Compound	Case	Functional	Interatomic distance in the F–Hf bond to the surface before momentum transfer [Å]	Bader charge on the kicked F atom before the kick [e]	avg. Bader charge (bonded Hf neighbors, pre-kick) [e]
fluorinated monoclinic HfO₂(1̄11) with 18.3 × 10¹⁴ F atoms/cm²	recoil ejection of F from the surface, kick 50° from the outward normal at a random open azimuth to the outermost F, which has 1 F-Hf bond to the surface, 1.31 nm² cell at 0 K	r²SCAN	1.88	-0.64	2.73